First-principles data

| formula | symmetry | method | result |
|---|---|---|---|
| monoclinic Zr₂Cr₄Al₃C₃ (zirconium chromium aluminum carbide) | C2/c, #15 | r²SCAN | Drude plasma energy ħΩ_p 1.71 eV; Fermi velocity vF (rms) 1.76 ×10⁵ m/s; product of electrical resistivity ρ and carrier mean free path λ 33.1 ×10⁻¹⁶ Ω m²; lowest Drude plasma frequency 1.21 eV; maximum plasma frequency 1.92 eV; best-axis ρλ 26.7 ×10⁻¹⁶ Ω m² |
| orthorhombic intermetallic Ba₃MgZn₇ | Cmcm, #63 | r²SCAN | Drude plasma energy ħΩ_p 2.79 eV; Fermi velocity vF (rms) 3.14 ×10⁵ m/s; product of electrical resistivity ρ and carrier mean free path λ 23.4 ×10⁻¹⁶ Ω m²; lowest Drude plasma frequency 2.01 eV; maximum plasma frequency 3.83 eV; best-axis ρλ 13.6 ×10⁻¹⁶ Ω m² |
| Co7Zn | Fm-3m | r²SCAN | Drude plasma energy ħΩ_p 5.13 eV; Fermi velocity vF (rms) 3.44 ×10⁵ m/s; product of electrical resistivity ρ and carrier mean free path λ 10.5 ×10⁻¹⁶ Ω m²; transport spin polarization Pt 65 % |
| MgBi2 | Cmcm | r²SCAN+rVV10 | Drude plasma energy ħΩ_p 5.97 eV; Fermi velocity vF (rms) 10.1 ×10⁵ m/s; product of electrical resistivity ρ and carrier mean free path λ 14.6 ×10⁻¹⁶ Ω m²; lowest Drude plasma frequency 3.82 eV; maximum plasma frequency 7.15 eV; best-axis ρλ 10.6 ×10⁻¹⁶ Ω m² |
| rhombohedral intermetallic Ir₃Pt | R3̄m, #166 | r²SCAN | Drude plasma energy ħΩ_p 8.14 eV; Fermi velocity vF (rms) 5.98 ×10⁵ m/s; product of electrical resistivity ρ and carrier mean free path λ 4.89 ×10⁻¹⁶ Ω m²; lowest Drude plasma frequency 7.03 eV; maximum plasma frequency 8.65 eV; best-axis ρλ 4.34 ×10⁻¹⁶ Ω m² |
| KSrRhO3 | C2/m | r²SCAN | Drude plasma energy ħΩ_p 1.94 eV; Fermi velocity vF (rms) 2.92 ×10⁵ m/s; product of electrical resistivity ρ and carrier mean free path λ 47.0 ×10⁻¹⁶ Ω m²; lowest Drude plasma frequency 0.05 eV; maximum plasma frequency 3.36 eV; best-axis ρλ 15.9 ×10⁻¹⁶ Ω m² |
| tetragonal SrRhSi (strontium rhodium silicide) | P4/nmm, #129 | r²SCAN+rVV10 | Drude plasma energy ħΩ_p 3.56 eV; Fermi velocity vF (rms) 5.31 ×10⁵ m/s; product of electrical resistivity ρ and carrier mean free path λ 21.0 ×10⁻¹⁶ Ω m²; lowest Drude plasma frequency 3.35 eV; maximum plasma frequency 3.95 eV; best-axis ρλ 17.7 ×10⁻¹⁶ Ω m² |
| RuZn2Al | Immm | r²SCAN | Drude plasma energy ħΩ_p 4.23 eV; Fermi velocity vF (rms) 7.75 ×10⁵ m/s; product of electrical resistivity ρ and carrier mean free path λ 21.7 ×10⁻¹⁶ Ω m²; lowest Drude plasma frequency 2.96 eV; maximum plasma frequency 5.95 eV; best-axis ρλ 11.4 ×10⁻¹⁶ Ω m² |
| rhombohedral intermetallic LaPd₄In₂Ga | R3̄m, #166 | r²SCAN | Drude plasma energy ħΩ_p 5.13 eV; Fermi velocity vF (rms) 6.44 ×10⁵ m/s; product of electrical resistivity ρ and carrier mean free path λ 12.9 ×10⁻¹⁶ Ω m²; lowest Drude plasma frequency 3.58 eV; maximum plasma frequency 5.75 eV; best-axis ρλ 10.2 ×10⁻¹⁶ Ω m² |
| tetragonal Y₄ZrP₅ (yttrium zirconium phosphide) | I4/mmm, #139 | r²SCAN | Drude plasma energy ħΩ_p 3.23 eV; Fermi velocity vF (rms) 6.81 ×10⁵ m/s; product of electrical resistivity ρ and carrier mean free path λ 32.9 ×10⁻¹⁶ Ω m²; lowest Drude plasma frequency 2.49 eV; maximum plasma frequency 3.55 eV; best-axis ρλ 28.2 ×10⁻¹⁶ Ω m² |
| tetragonal NpOSe | P4/nmm, #129 | r²SCAN | Drude plasma energy ħΩ_p 0.66 eV; Fermi velocity vF (rms) 2.31 ×10⁵ m/s; product of electrical resistivity ρ and carrier mean free path λ 285 ×10⁻¹⁶ Ω m²; lowest Drude plasma frequency 0.14 eV; maximum plasma frequency 0.81 eV; best-axis ρλ 195 ×10⁻¹⁶ Ω m² |
| trigonal Nb₁₀Si₆B | P3̄1m, #162 | r²SCAN | Drude plasma energy ħΩ_p 3.10 eV; Fermi velocity vF (rms) 3.78 ×10⁵ m/s; product of electrical resistivity ρ and carrier mean free path λ 20.4 ×10⁻¹⁶ Ω m²; lowest Drude plasma frequency 2.98 eV; maximum plasma frequency 3.15 eV; best-axis ρλ 19.7 ×10⁻¹⁶ Ω m² |